crystal & space group & method & electronic DOS in a window of about ±0.2 eV centered on the Fermi energy [states/eV per atom] \\
\hline
TaAlSi & P3212 & HSE06 & 0.328 \\